## YAg₂Ga₂ [P4/nmm]
DFT-r2SCAN results
width of hyperbolic range: 0.00 eV
mean interband ε2 from 800 to 2500 nm: 32

## Al₁₁S₁₆ [P4̄m2]
DFT-r2SCAN results
width of hyperbolic range: 0.00 eV
mean interband ε2 from 800 to 2500 nm: 1.5

## CaAuCdIn [Cmc2₁]
DFT-r2SCAN results
width of hyperbolic range: 0.00 eV
mean interband ε2 from 800 to 2500 nm: 31

## Ca₂Zn₄Al₃ [Cmce]
DFT-r2SCAN results
width of hyperbolic range: 0.00 eV
mean interband ε2 from 800 to 2500 nm: 61